* aqueous species VO3Cl²⁻, tetrahedral configuration, multiplicity 1: B3LYP-D4/C-PCM with no outer waters largest harmonic vibrational wave number ν̃ 905 cm⁻¹
* [Ti(H3SiO4)2(H2O)4]2+ (solvent: water), octahedral, singlet, ligand bound by 2 O, protonated at O ×6; ligand, in any protonation state: silicate: B3LYP-D4/C-PCM with no outer waters largest harmonic vibrational wave number ν̃ 3813 cm⁻¹
* [Ru(C3H4N2)(H2O)5]2+ (solvent: water), octahedral, singlet, ligand bound by 1 ring N, protonated at ring N; ligand, in any protonation state: imidazole: B3LYP-D4/C-PCM with no outer waters largest harmonic vibrational wave number ν̃ 3811 cm⁻¹
* [Cu(NO3)(H2O)5]⁺(aq), octahedral, doublet, ligand bound by 1 O; ligand, in any protonation state: nitrate: B3LYP-D4/C-PCM with no outer waters largest harmonic vibrational wave number ν̃ 3843 cm⁻¹
* aqueous [Ti(C2O4)(OH)3(H2O)]⁻ ion, distorted octahedral, singlet, ligand bound by 2 carboxyl O; ligand, in any protonation state: oxalate: B3LYP-D4/C-PCM with no outer waters largest harmonic vibrational wave number ν̃ 3828 cm⁻¹
* [Pd(CH3N5)(OH)(H2O)2]⁺(aq), square planar, singlet, ligand bound by 1 ring N, protonated at ring N; ligand, in any protonation state: 5-aminotetrazolate: B3LYP-D4/C-PCM with no outer waters largest harmonic vibrational wave number ν̃ 3783 cm⁻¹
* [Ni(N2H4)(H2O)5]2+ (solvent: water), octahedral, triplet, ligand bound by 1 amine N; ligand, in any protonation state: hydrazine: B3LYP-D4/C-PCM with no outer waters largest harmonic vibrational wave number ν̃ 3825 cm⁻¹
* aqueous [MnCl3(H2O)3], octahedral, quintet: B3LYP-D4/C-PCM with no outer waters largest harmonic vibrational wave number ν̃ 3825 cm⁻¹
* solute H2O2 in liquid H2O, singlet, protonated at O ×2; ligand, in any protonation state: peroxide: B3LYP-D4/C-PCM with no outer waters largest harmonic vibrational wave number ν̃ 3717 cm⁻¹
* aqueous [Cu(CH3S)(H2O)2], distorted T-shaped, singlet, ligand bound by 1 thiol S; ligand, in any protonation state: methanethiolate: B3LYP-D4/C-PCM with no outer waters largest harmonic vibrational wave number ν̃ 3841 cm⁻¹
* aqueous [Ti(C2H3O2)(OH)3(H2O)], distorted octahedral, singlet, ligand bound by 2 carboxyl O; ligand, in any protonation state: acetate: B3LYP-D4/C-PCM with no outer waters largest harmonic vibrational wave number ν̃ 3830 cm⁻¹
* [Zn(C2H4NO2)2(H2O)2](aq), octahedral, singlet, ligand bound by 2 amine N and 2 carboxyl O; ligand, in any protonation state: glycinate: B3LYP-D4/C-PCM with no outer waters largest harmonic vibrational wave number ν̃ 3833 cm⁻¹
* [Hf(C2O4)2(H2O)4](aq), square antiprismatic, singlet, ligand bound by 4 carboxyl O; ligand, in any protonation state: oxalate: B3LYP-D4/C-PCM with no outer waters largest harmonic vibrational wave number ν̃ 3817 cm⁻¹
* solute C5H9NO4 in liquid H2O, singlet, protonated at amine N and carboxyl O; ligand, in any protonation state: L-glutamate: B3LYP-D4/C-PCM with no outer waters largest harmonic vibrational wave number ν̃ 3693 cm⁻¹
* aqueous [TeOF2(OH)3]⁻ ion, singlet with an octahedral ligand arrangement: B3LYP-D4/C-PCM with no outer waters largest harmonic vibrational wave number ν̃ 3735 cm⁻¹
* aqueous [Fe(NH2OH)(H2O)5]³⁺ ion, octahedral, sextet, ligand bound by 1 O on N, protonated at amine N; ligand, in any protonation state: hydroxylamine: B3LYP-D4/C-PCM with no outer waters largest harmonic vibrational wave number ν̃ 3800 cm⁻¹